Computed values

| Formula | Symmetry | Functional | Formation energy [eV per atom] |
|---|---|---|---|
| ZrTa2W | P4/mmm | r²SCAN | 0.06 |
| monoclinic BaTe4O9 | C2/c | r²SCAN | -1.46 |
| tetragonal Sn2GaCa | P4/mmm | r²SCAN | -0.33 |
| orthorhombic CoCaGe3 | Cmmm | r²SCAN | -0.34 |
| MgZrAg2 | Fm-3m | r²SCAN | -0.13 |
| C8H6O4S2W | P-1 | r2SCAN+rVV10 | -0.35 |
| CoO(SO4) | C2/c | r2SCAN+U | -1.12 |
| monoclinic Sn2Cs2Sb2Te | C2/m | r2SCAN+rVV10 | -0.48 |
| CaMg5 | P6/mmm | r²SCAN | -0.02 |
| triclinic Mn2CrV3P6O24 | P1 | r2SCAN+U | -2.49 |
| trigonal CuAsTeO6 | P-31c | r²SCAN | -0.96 |
| Rb2RuBr4F2 | C2/m | r2SCAN+rVV10 | -1.64 |